Compound & Space group & System & Theory & Remark & Result \\
\hline
monoclinic HfO2(-111) hydroxylated to 2.3 terminal OH/nm² and 2.3 bridging OH/nm² & - & reaction O-H* + NbF5 → O-NbF4* + HF (first ligand exchange), calculated in a cell of 1.31 square nanometers & rev-vdW-DF2//r2SCAN+rVV10 & r2SCAN+rVV10 missed its lab check on barriers & TS energy relative to isolated reactants -2.01 eV; E_a,rev (from adsorbed products) 0.01 eV \\
bare (10-10) surface of GaN & - & ordered monolayer of the carboxylic acid C3H6O2 (R-COOH → RCOO* + H*, R = ethyl, H* on a surface anion) & BEEF-vdW on rev-vdW-DF2 geometries & this kind of calculation missed its lab check & most stable coverage by energy per molecule (among 2.43, 3.04 and 4.06) 3.04 molecules/nm² \\
solid Ag2(thd)2(PEt3)2 & - & molecular crystal, sp. gr. P-1, Z(primitive) = 2 & r2SCAN-D4//rev-vdW-DF2 & the same calculation in rev-vdW-DF2 missed its lab check on differences between like compounds; melting and decomposition are ignored; this method overstates metal-organics' vapor pressures, on average over tenfold; a very soft mode may overstate the entropy and pressure & log10 of the vapor pressure in Pa at 25 °C -4.7; log10 of the vapor pressure in Pa at 125 °C 1.2; log10 of the vapor pressure in Pa at 175 °C 3.2; log10 of the vapor pressure in Pa at 225 °C 4.7; sublimation temperature T_sub at a vapour pressure of 1 mmHg 420 K \\
gaseous Ti(C15H27N2)(C7H7) (C15H27N2 has SMILES CC(C)(C)c1nc(C(C)(C)C)c(C(C)(C)C)[n-]1, C7H7 has SMILES C1=CC=C[CH-]C=C1) & - & corresponding to a hypothetical crystal of space group P21/c with a primitive cell of 4 formula units, packed as in the Zr analogue & rev-vdW-DF2 & - & dipole moment 1.89 D; ⟨Ti–N⟩ 2.280 Å; ⟨Ti–C⟩ 2.250 Å \\
amorphous InGaZn4O7 capped with amorphous Al2O3 & - & O atom (bonded to 2 Al at 1.80 to 1.97 Å, 1 Ga at 1.89 Å and 1 Zn at 2.19 Å; 4.6 Å from the defect's centre; 0.4 Å into the amorphous Al2O3 from the interface) at an O vacancy (charge +2; 1.4 Å into the amorphous InGaZn4O7 from the interface) in a stack & HSE06 ΔSCF & atoms' shifts narrowly missed their lab check; one small model of the interface & core-level shift (CLS) of O 1s from its mean binding energy inside the pristine (defect-free) amorphous Al2O3 1.51 eV \\
Mn substituting for Sc at the Σ11 (113)[1-10] symmetric tilt grain boundary in L12 Al3Sc & - & 1.81 solute atoms per nm² & r²SCAN & - & minimum Mn–Al separation 2.64 Å; minimum Mn–Sc separation 2.91 Å; Bader charge of the Mn solute -0.29 e; extra boundary-normal displacement of the grains compared with the clean boundary (positive = expansion) -0.11 Å; magnetic moment of the Mn solute 3.47 μB \\
a single Co adatom at a close-packed step of Ta(110) & - & - & transition-state theory on RPBE with PBEsol's prefactor & the same calculation in r2SCAN+rVV10 missed its lab check on barriers; functionals disagree on its spin; the prefactor is assumed, and may be tenfold off & k_ex,down per path (T = 25 °C) 2.0 s⁻¹; k_ex,down per path (T = 100 °C) 520 s⁻¹; k_ex,down per path (T = 250 °C) 300000 s⁻¹; k_ex,down per path (T = 400 °C) 1e+07 s⁻¹ \\
wurtzite ZnO & P6_3mc & nitrogen–sulfur defect pair (N(O)–S(O)), charge +2, C1 symmetry, local vibrational mode: the highest of 4, shared by the defect's S and N & r²SCAN & its lab check passed, but had no case like this & harmonic ¹⁴N → ¹⁵N isotope shift for the defect N atom -17.2 cm-1; harmonic isotope shift for ³²S → ³⁴S at the S atom of the defect -5.9 cm-1 \\
Ta in place of Hf paired with N in place of O at the 180° domain wall on (100) in polar orthorhombic (Pca21) HfO2 & - & reversed tetragonal distortion with in-register polar layers, q = 0, complex at (0, 0, 0) and (0.25, -0.25, 0.25) of the nonpolar parent cell, 3-coordinated O site, 51 Å² of wall per defect, wall motion via oxygen crossing the cation plane & r2SCAN+rVV10 & not checked against measurements & energy barrier for moving the defect-free domain wall over the same wall area 0.097 eV \\
the first transition state in the aqueous cleavage of the Ga-O bond of Ga(OH)2(H2O)-OIn(OH)2(H2O) (a cluster model of an oxide of In, Ga, Zn or Sn, such as IGZO or ITO) by oxalic acid & - & 3 further explicit waters, etchant at 1 mol/L, a path on which the metal first binds the new group; at this point: Ga-O forms & B3LYP-D4/C-PCM & - & unsigned wavenumber of the imaginary mode 63 cm-1 \\
fluorinated monoclinic HfO2(-111), with 18.3 F per nm² & - & reaction Hf* + 4 F* + CF3COOH(g) → Hf vacancy + HfF3(CF3COO)(g) + HF(g) at a top Hf atom (originally bonded to 6 F; already out on the surface, 6.3 Å from its lattice site), in a rebuilt form of the surface, 1.31 nm² cell & rev-vdW-DF2//r2SCAN+rVV10 & r2SCAN+rVV10 missed its lab check on which materials etch; the surface has many rebuilt forms, and lower ones may exist; the surface is metastable, as it has a lower form & overall reaction energy per atom removed 2.33 eV \\
dissociation of adsorbed CH3CH2I into adsorbed C2H5 and I on CH2CHCH2-precovered Ir(111) (2.9 CH2CHCH2 per nm²) & - & 1.03 nm² of surface per periodic cell & RPBE//rev-vdW-DF2 & the program warned about an electronic state; the layer rearranges into a higher form than its reference, and a lower one may exist & reverse reaction barrier with respect to separately adsorbed products 1.43 eV; ΔΔE_TS (covered − clean, each vs. gas phase) 1.33 eV \\
GaAs & F-43m & Au on Ga's site at the Ga core of the Lomer edge dislocation, Burgers vector 1/2⟨110⟩, line along ⟨110⟩, glide plane (001), core structure: 5/7 ring, one defect per 16.0 Å of line & r²SCAN & not checked against measurements; the crystal between the cell's cores is strongly sheared & ε(+1/0) − E_VBM in the bulk 0.02 eV; ε(0/-1) − E_VBM in the bulk 0.27 eV; ε(-1/-2) − E_VBM in the bulk 0.57 eV \\
hydroxylated monoclinic ZrO2(001) (bridging OH density 7.5 nm⁻²) & - & band of the O-H stretch of OH bonded to two Zr (one mode per cell) at the reacting site before the step O-H* + SiMe3(NMe2) → O-SiMe3* + HNMe2, cell covering 1.1 square nanometres & GGA-PBEsol & not checked against measurements & IR intensity per cell with the field normal to the surface 9.9 km/mol \\
PtCoO2 & R-3m & delafossite structure, uniaxial tension along [10-10], all other stress components relaxed & r²SCAN & this method missed its lab check & ideal tensile strength σ_ideal at the first Cauchy stress maximum 37.7 GPa; ratio of theoretical strength to Young's modulus (σ_th/E) 0.124 \\
amorphous indium zinc oxide with an atomic In:Zn ratio of 1:3 & - & O atom (bonded to 1 In and 3 Zn; 3.19 Å from the defect) at an O vacancy holding one H (charge +1; as H on metal; the missing O was bonded to 4 Zn; nearest metals Zn at 1.9 Å, Zn at 2.0 Å, Zn at 2.0 Å, Zn at 3.0 Å and Zn at 3.5 Å) & LAK on r2SCAN geometries & such values missed their lab check; a learned potential made the glass & C_Q (e²qQ/h) of ¹⁷O 2.22 MHz \\
H abstraction from (CH3)3CNH2* to give (CH3)3CNH* and H* on Mo(110) bearing 1.7 PhEt per nm² & - & 1.75 nm² cell, PhEt: ethylbenzene & harmonic transition-state theory on rev-vdW-DF2 & this method missed its lab check on clean surfaces' barriers; the barrier may be too high, as the path starts above the reactants' lowest state; the layer rearranges into a higher form than its reference, and a lower one may exist; the search may have missed a lower arrangement of the layer; may be too fast, as any rise to the separated fragments isn't counted & log10 of the forward rate constant in s⁻¹ at 200 °C 4.9; log10 of the forward rate constant in s⁻¹ at 300 °C 6.3; log10 of the forward rate constant in s⁻¹ at 400 °C 7.3 \\
the transition state in the aqueous oxidation of the Si-Ge bond of SiH-Ge at a corner of a ten-atom cage cut from silicon and capped with H, as on a (111) face, with Si elsewhere (a cluster model of SiGe) by peracetic acid & - & 3 further explicit waters, etchant at 1 mol/L, one-step oxidation; at this point: Si-O forms, Ge-O forms, Si-Ge breaks, O-O breaks and H transfer & ωB97M-V/SMD//B3LYP-D4 & - & bond order (Wiberg) of the Si–Ge linkage to the departing fragment 0.73; IAO net charge q(Si) of the central atom 0.44 e; IAO charge on the leaving Ge 0.06 e; Wiberg bond index (WBI) for the incipient Si–O bond 0.43 \\
Al2Sc & Fd-3m & added Sc atom, having taken the site of one Al, which it pushed off & LAK + defect scattering theory & not checked against measurements; less reliable, as a host atom has left its site & residual resistivity per atomic percent in the dilute limit 46.2 μΩ cm per at.% \\
first transition structure for scission of the Ge-O bond of Ge(OH)3-OGe(OH)3, a molecular model of GeO2, by the F⁻ ion in water & - & 6 further explicit waters, etchant at 1 mol/L, associative path; at this point: Ge-F forms & B3LYP-D4/C-PCM & - & length of the Ge–O bond to the leaving group 1.794 Å; unsigned wavenumber of the imaginary mode 136 cm-1; Ge-F distance (forming bond) 2.437 Å; angle of the bond being formed to the leaving-group bond 83 deg \\
amorphous indium gallium zinc oxide with an atomic ratio of In:Ga:Zn = 5:1:6 & - & nearest metal to an H on metal at an O vacancy holding one H (charge +1) & r2SCAN ΔSCF & not checked against measurements; a learned potential made the glass; some sites include a lasting rearrangement of the glass & In 3d ΔBE spread (1σ over the 7 selected sites that are In) 0.11 eV; Zn 2p ΔBE spread (1σ over the 8 selected sites that are Zn) 0.12 eV \\
amorphous indium gallium zinc oxide with an atomic ratio of In:Ga:Zn = 1:2:1 & - & O atom (neighbours Ga at 1.85 Å (which has 4 O), Ga at 2.03 Å (5 O), In at 2.21 Å (4 O); 3.55 Å from the defect) at an O vacancy with one H 3.4 Å away (charge 0; as H on metal; the missing O was bonded to 1 In, 2 Ga and 1 Zn; the metals nearest to the vacant site are In at 1.8 Å, Zn at 2.0 Å, Ga at 2.5 Å, Ga at 3.2 Å and Ga at 3.3 Å) & HSE06 on r2SCAN geometries & not checked against measurements; a learned potential made the glass; this form is never the stable one in HSE06 & isotropic ¹⁷O hyperfine constant a_iso -31.4 MHz; smallest-magnitude ¹⁷O A-tensor principal component -20.5 MHz; principal ¹⁷O hyperfine coupling constant of intermediate magnitude -20.7 MHz; principal ¹⁷O HFCC (largest in magnitude) -53.1 MHz \\
MoF6(ads) on clean Ni(111) & - & molecular adsorption, coverage 1.20 nm⁻² & r2SCAN+rVV10 & - & surface deformation energy 0.09 eV; adsorbate preparation energy 1.09 eV; interaction energy of the deformed adsorbate and surface -3.12 eV; nonlocal dispersion contribution to the adsorption energy -0.37 eV \\
zinc-blende GaP & - & nitrogen–vacancy defect pair (N(P)–V(P)), charge -1, C1 symmetry, local vibrational mode: the highest of 3 & r²SCAN & - & harmonic ¹⁴N → ¹⁵N isotope shift for the defect N atom -15.6 cm-1 \\
amorphous Ga2O3 & - & O atom (bonded to 3 Ga; 3.15 Å from the defect) at interstitial H (charge +1; as a hydroxyl; nearest metals Ga at 2.4 Å, Ga at 2.5 Å, Ga at 2.7 Å, Ga at 3.0 Å and Ga at 3.5 Å) & LAK on r2SCAN geometries & such values missed their lab check; a learned potential made the glass; includes a lasting rearrangement of the glass & C_Q (e²qQ/h) of ¹⁷O 5.65 MHz \\
gas-phase ion-pair formation e⁻ + TaCl4(NMe2) → TaCl4⁻ + NMe2⁺ (rearranged) + e⁻ & - & - & B2GP-PLYP-D3(BJ)//ωB97X-D3(BJ) & not checked against measurements; a ground state's spin is unsure & thermodynamic threshold energy at 0 K 7.45 eV \\
SiMe4 adsorbed on bare rutile SnO2(110) & - & molecular adsorption, coverage 0.78 nm⁻² & r2SCAN+rVV10 & not checked against measurements; depends on the slab's thickness & electronic adsorption energy ΔE_ads, exothermic negative -1.17 eV \\
amorphous indium zinc oxide with an atomic In:Zn ratio of 2:1 & - & O atom (neighbours Zn at 1.92 Å (which has 4 O), Zn at 1.93 Å (4 O), Zn at 1.95 Å (4 O), Zn at 1.99 Å (4 O)), defect-free, melt-quenched sample 3, broadened by 1 eV, energy scale aligned to the experimental peak of ZnO & LAK with a full core hole on r2SCAN geometries & not checked against measurements; a learned potential made the glass & O K-edge XANES peak cross-section (only peak) 1.41 Mb \\
diamond cubic Si & - & germanium–zinc defect pair (Ge(Si)–Zn(Si)), spin state with total moment 1 μB for defect charge -1 and 0 μB for defect charge -2 & DD-r2SCAN + one-dimensional multiphonon theory with HSE06 coupling & the carrier changes its orbital on the way; such values missed their lab check badly, and real capture can be far faster & σ_n(T = 300 K) for direct multiphonon capture of an electron at a defect of charge -1 6.6e-19 cm² \\
α-cristobalite SiO2(101) with 4.9 single silanols per nm² & - & band of the Si-O stretch of O bonded to Si and Zr (one mode per cell) at the reacting site after the step Zr-O-H* + Hf(NMe2)4 → Zr-O-Hf(NMe2)3* + HNMe2 (earlier: ZrCl4 binds at O-H and loses Cl as HCl, then H2O replaces the grafted group's Cl with OH, releasing HCl (three times)), 1.6 nm² cell & rev-vdW-DF2 & the product may have lower forms & average length of the stretching bonds 1.622 Å \\
α-Al2O3 (0001) (hydroxylated, bridging OH: 15.3 nm⁻²) & - & surface O atom (bonded to H and 2 Al, and to W of the adsorbate; donating 2 H bonds to O; level with the adsorbate-free surface's top heavy atom) beside the adsorbed product of the step O-H* + O-WF5* → (O)2WF4* + HF (earlier: WF6 binds at O-H and loses F as HF), θ = 0.73 nm⁻² & r2SCAN ΔSCF on r2SCAN+rVV10 geometries & its lab check passed, but had no case like this; the product may have lower forms & O 1s core-level binding energy (CLBE, from the surface's pre-adsorption vacuum level, aligned to one measured peak) 536.13 eV; O 1s chemical shift referenced to the substrate's own O 1s line 1.89 eV; O 1s XPS shift due to initial-state effects, measured from the substrate's own peak 1.51 eV; O 1s XPS shift due to final-state effects, measured from the substrate's own peak 0.38 eV \\
amorphous In-Ga-Zn oxide (In:Ga:Zn = 2:1:3) & - & O atom (bonded to 1 In and 3 Zn at 1.95 to 2.16 Å), defect-free, quenched sample 5 & LAK on r2SCAN geometries & such values missed their lab check; a learned potential made the glass & C_Q (e²qQ/h) of ¹⁷O 2.40 MHz \\